At the B2GP-PLYP-D3(BJ)//ωB97X-D3(BJ) level, the gas-phase dissociative ionization e⁻ + AlCl(OSiMe3) → Al(OSiMe3)⁺ + Cl + 2 e⁻ (remark: not checked against measurements) shows a 0 K thermochemical threshold energy of 11.44 eV.